{"formula": "silicon-I", "case": "interstitial nitrogen atom neighboring substitutional tellurium, charge +1, atom: Te with 4 Si at 2.56 to 2.99 Å, part of the defect", "xc": "PBEsol ΔSCF on r2SCAN geometries", "remark": "such values missed their lab check, which had only other elements; one k-point can split like atoms by about 0.3 eV", "core-level Te 3d binding-energy shift (relative to Te on Si's site at charge +2) [eV]": -0.84}